According to r2SCAN, B4P3Sb (space group Amm2) (+0.75% uniaxial strain along [001]) has a calculated direct band gap of 0.763 eV.
According to vdW-DF2, In2Ga2PAs3 (space group P3m1) (+1.2% uniaxial strain along [0001]) has a cell volume per atom of 29 Å³/atom.
At the r2SCAN level, BiInS3 (space group P2_1/m) (+0.8% isotropic strain within the (010) plane) shows a lowest ω_opt(Γ) (< 0 if imaginary) of 40.94 cm^-1, a mean clamped-ion dielectric constant of 8.525 and a long-wavelength refractive index n∞ averaged over polarisation directions of 2.920.
At the PET-OMAD-S (machine-learned potential) level, NbMo7 (space group Cmmm) shows a formation energy from the elements of 0.0 eV atom⁻¹.
At the PET-MAD-S 1.6 (machine-learned potential) level, RbLiHgF6 (space group P312) shows a Voigt–Reuss–Hill shear modulus of 9.63 GPa, an E_Hill of 25.82 GPa, an elastic tensor component C11 of 40.99 GPa, an elastic tensor component C12 of 22.98 GPa, an elastic tensor component C13 of 18.47 GPa and an elastic tensor component C33 of 41.43 GPa.
At the PBEsol level, RhCuTe4 (space group P2/m) (under 4 GPa) shows a lowest ω_opt(Γ) (< 0 if imaginary) of 74.83 cm^-1.
According to rVV10, InAt3 (space group C2/m) has a cell volume per atom of 43 Å³/atom.
At the HSE12 level, K2Li2HfSe4 (space group C2/m) (remark: doubtful) shows a direction-averaged hole mass mh (harmonic mean) of 0.561 m_e.
At the PBEsol level, MnGa2 (space group P4/mmm) shows a formation energy from the elements of -0.2 eV atom⁻¹.
At the HSE06 level, SrAgO2 (space group P4/mmm) shows a N(E) within ~0.2 eV of EF of 0.127 states/eV per atom.
Experiment gives MgSiO3 (enstatite, Pbca) at ambient pressure a density of 3.19 g/cm³ (initial density before shock). At the HSE06 level, high-pressure clinoenstatite (MgSiO3) (space group C2/c) (at 2 GPa) shows a unit-cell edge length a of 9.357 angstrom, a lattice parameter b of 8.787 angstrom, a length of lattice vector c of 4.977 angstrom, a calculated density of 3.338 g/cm³, an average distance from each atom to its closest neighbor of 1.693 angstrom and a distance from magnesium to the closest atom in its first coordination shell of 1.991 angstrom.
According to HSE06, Y2Ag3 (space group I4/mmm) has a N(E) within ~0.2 eV of EF of 0.529 states/eV per atom, a Voigt–Reuss–Hill shear modulus of 28.41 GPa, an E_Hill of 75.20 GPa, an elastic tensor component C11 of 91.59 GPa, an elastic tensor component C12 of 62.59 GPa and an elastic tensor component C13 of 57.98 GPa.